First-principles data

PBEsol+U run on aluminum orthovanadate (Cmcm, orthorhombic) finished: mh* (harmonic average over directions) = 1.875 mₑ
r²SCAN+D3(BJ) run on In4AlP4As (Imm2) finished: mh* (harmonic average over directions) = 0.207 mₑ
r2SCAN run on Sr2ScTaO6 (P4/mmm, tetragonal) (remark: doubtful) finished: mh* (harmonic average over directions) = 0.794 mₑ
TASK run on RbPbTlBr6 (P312, trigonal) (remark: doubtful) finished: mh* (harmonic average over directions) = 5.621 mₑ
r2SCAN run on NaAlSeS (C2) (remark: doubtful) finished: mh* (harmonic average over directions) = 1.538 mₑ
PBEsol run on KBeSb (P-6m2) finished: mh* (harmonic average over directions) = 0.306 mₑ, Hill-averaged shear modulus GH = 24.58 GPa, Young's modulus (Voigt–Reuss–Hill average) = 59.39 GPa, elastic stiffness c11 = 103.0 GPa, elastic stiffness c12 = 26.77 GPa
OFR2 run on zinc carbodiimide (R-3m, rhombohedral) (remark: doubtful) finished: mh* (harmonic average over directions) = 0.879 mₑ
vdW-DF3-opt2 run on HgAlSBr (P3m1, trigonal) finished: mh* (harmonic average over directions) = 0.626 mₑ
PBEsol run on RbK2Cu3As2 (R-3m, rhombohedral) finished: mh* (harmonic average over directions) = 0.738 mₑ, Hill-averaged shear modulus GH = 14.55 GPa, Young's modulus (Voigt–Reuss–Hill average) = 37.09 GPa, elastic stiffness c11 = 46.23 GPa, elastic stiffness c12 = 14.09 GPa, elastic stiffness c13 = 19.38 GPa
v2-sregTM run on Na2TeBr4I2 (C2/m) finished: mh* (harmonic average over directions) = 3.577 mₑ
PBEsol run on CaPdSb2O6 (R3, rhombohedral) (remark: doubtful) finished: mh* (harmonic average over directions) = 3.864 mₑ
EV93 run on Ga2Ge2O7 (C2/m, monoclinic) finished: mh* (harmonic average over directions) = 1.972 mₑ
LDA run on Mg2AsN3 (Cmc21) finished: mh* (harmonic average over directions) = 1.277 mₑ
WC run on CaZn2As2 (P-3m1, trigonal) finished: mh* (harmonic average over directions) = 0.142 mₑ
MS-B86bl run on CdBeSSe (P3m1, trigonal) finished: mh* (harmonic average over directions) = 0.536 mₑ
PBEsol run on Nb2FePtSn2 (I-42d, tetragonal) finished: mh* (harmonic average over directions) = 1.113 mₑ, Hill-averaged shear modulus GH = 70.42 GPa, Young's modulus (Voigt–Reuss–Hill average) = 186.1 GPa, elastic stiffness c11 = 276.1 GPa, elastic stiffness c12 = 128.1 GPa